Computed values

MnAg2 in C2/m, +1.5% biaxial strain in the (010) plane / DFT (PBEsol) / volume 16 Å³ per atom
EuAgTeF in P4/nmm / SevenNet-0 (machine-learned potential) (remark: without LO-TO splitting) / top optical phonon 241 cm⁻¹
SrHOCl in P6₃mc / mBEEF / mean electron mass 0.45 electron masses
Co₃Au₃In₂ in Pm / DFT (PBEsol) / density of states within about 0.4 eV of the Fermi level 1.008 states/eV per atom / largest spin moment on one atom 1.522 μB
BaPbI in R3̄m / r2SCAN+D3(BJ) / volume 44 Å³ per atom
MnLi4Au in Cmmm / SevenNet-l3i5 (machine-learned potential) (remark: not the ground state) / shear modulus (Hill average) 19.33 GPa / Young's modulus (Hill average) 51.51 GPa / highest zone-centre vibration of the computed cell 402.9 cm⁻¹ / Poisson's ratio (Hill average) 0.332 / longitudinal speed of sound in a polycrystal 3.909 km/s / transverse speed of sound in a polycrystal 1.959 km/s
Ta₂SnO₆ in C2/c, at 20 GPa / RS-DDH / theoretical band gap 2.3 eV
AgBa₂Fe₂N₃ in Cc / HSE06 hybrid DFT / theoretical smallest direct gap 1.800 eV / largest spin moment on one atom 3.237 μB
RuAg₂O₂F₄ in C2/m, -2% biaxial strain in the (010) plane / PET-OMat-S (machine-learned potential) (remark: doubtful: it relaxed to a cell whose proportions differ from the given one's by over 8%) / energy relative to the unstrained cell 0.629 meV/atom / mean in-plane stress, positive in tension -0.312 GPa
Ti₂V₂C₃ in C2/m / GFN1-xTB (tight binding) / volume 10 Å³ per atom
In5Ga3As5Sb3 in R3m, +1.2% biaxial strain in the (0001) plane / DFT (PBEsol) / theoretical band gap 0.0 eV
Sb₂B₂P₃As in P3m1 / rSCAN / energy of formation 0.0 eV per atom
ZnPbHg₄S₂Se₄ in Cm / DFT (PBEsol) / hole mass (harmonic mean over directions) 0.872 m_e
CoPt₃Ni₂Si₃ in Imm2 / HISS / volume 13 Å³ per atom
cadmium ferrite (CdFe₂O₄) in Imma, on the lattice of MgFe2O4 / DFT (PBEsol) / net moment 0.0 μB per atom
ThCr2Si2-type ScCo₂Si₂ / DFT (PBEsol) / density of states within about 0.4 eV of the Fermi level 0.547 states/eV per atom